Calculated properties

| Formula | Space group | Method | r2SCAN molecular adsorption energy of H₂ [eV] |
|---|---|---|---|
| Ge₃Hf₃Ni(20-1) surface | C2/m, monoclinic | r2SCAN meta-GGA | -0.54 |